* delta′-Ti2N (I41/amd), N-site C, 1 in every 10 substituted: MACE-MPA-0 (machine-learned potential) substitution energy E_sub 2.07 eV
* CdHg4Se4Te (Imm2), Tl substituting for Hg (site 4 of 4), 1 in 12: PBE+D3(BJ) (remark: doubtful: it includes the strain energy of another functional's geometry) substitution energy E_sub 0.27 eV
* WMoSeTe3 (P3m1), Br substituting for Se, 1 in 4: PET-MAD-S 1.6 (machine-learned potential) (remark: doubtful: it includes the strain energy of another functional's geometry) substitution energy E_sub 0.74 eV
* PtAs2 (Pa-3), Co substituting for Pt, 1 in 8: r2SCAN (remark: doubtful) substitution energy E_sub 1.28 eV
* ScAlO3 (R3c), Al-site Mg, 1 in every 8 substituted: r2SCAN+rVV10 (remark: doubtful: it includes the strain energy of another functional's geometry) substitution energy E_sub 3.81 eV
* ordered In0.75Ga0.25Se (P3m1), Se-site S (site 4 of 4), 1 in every 16 substituted: SevenNet-l3i5+D3(BJ) (machine-learned potential) substitution energy E_sub -0.27 eV
* ordered Rb0.5K0.5AlF4 (Cmmm), Al-site Ga, 1 in every 4 substituted: PBEsol substitution energy E_sub 3.73 eV
* HfZrTiSe6 (P3m1), Nb substituting for Hf, 1 in 4: PET-OMat-S (machine-learned potential) (remark: doubtful: it includes the strain energy of another functional's geometry) substitution energy E_sub 1.84 eV
* SiGe5C6 (P31m), C-site P (site 2 of 3), 1 in every 18 substituted: r2SCAN+rVV10 (remark: doubtful: it includes the strain energy of another functional's geometry) substitution energy E_sub 2.52 eV
* ordered Ge0.25Si0.75 (P2/m), Si-site Al (next to 1 Ge and 3 Si), 1 in every 24 substituted: r2SCAN+SOC (remark: doubtful: it includes the strain energy of another functional's geometry) substitution energy E_sub 0.77 eV
* WMoS2Te2 (P-6m2), Cl substituting for S, 1 in 8: rev-vdW-DF2 substitution energy E_sub 0.88 eV
* ordered GaTe0.25Se0.75 (P3m1), Se-site S (site 2 of 3), 1 in every 12 substituted: PBE (remark: doubtful: it includes the strain energy of another functional's geometry) substitution energy E_sub -0.02 eV
* ordered CuIn0.5Ga0.5Se2 (I-4), Cu-site Pb (site 1 of 2), 1 in every 8 substituted: PBEsol substitution energy E_sub 1.47 eV
* NaLaO2 (R-3m), Na-site Hg, 1 in every 7 substituted: revPBE+D3(BJ) (remark: doubtful: it includes the strain energy of another functional's geometry) substitution energy E_sub 3.15 eV
* SrSnO3 (Imma), Bi substituting for Sn, 1 in 6: PBEsol substitution energy E_sub 2.69 eV
* ordered Sn0.5Si0.5O2 (Cmmm), O-site N (3-fold site), 1 in every 16 substituted: SevenNet-0 (machine-learned potential) substitution energy E_sub 4.53 eV
* Al2NP (P3m1), N-site C (site 1 of 3), 1 in every 9 substituted: SevenNet-l3i5 (machine-learned potential) substitution energy E_sub 2.38 eV
* Li2TaNbO6 (R3), Hg substituting for Li (site 2 of 2), 1 in 8: LAK (remark: doubtful: it includes the strain energy of another functional's geometry) substitution energy E_sub 6.75 eV
* CuInS2 (P63/mmc), In-site Ge, 1 in every 8 substituted: PBE+D3 (remark: doubtful: it includes the strain energy of another functional's geometry) substitution energy E_sub 1.16 eV
* ordered In0.5Ga0.5 (Pm-3m), Ga-site Al, 1 in every 16 substituted: PET-MAD-S 1.6 (machine-learned potential) substitution energy E_sub 0.26 eV
* Mo2SSe2Te (P3m1), Br substituting for Se (site 1 of 2), 1 in 8: LDA (remark: doubtful: it includes the strain energy of another functional's geometry) substitution energy E_sub 0.86 eV
* Ag2Zn (I4/mmm), Zn-site Au, 1 in every 9 substituted: PET-OMat-S (machine-learned potential) substitution energy E_sub -0.15 eV
* PdNiGeSi (P21), Cu substituting for Ni, 1 in 8: PET-OMat-S (machine-learned potential) substitution energy E_sub 0.82 eV
* Al2GeSiO7 (Cm), Si-site Sb, 1 in every 4 substituted: AM05 (remark: doubtful: it includes the strain energy of another functional's geometry) substitution energy E_sub 6.91 eV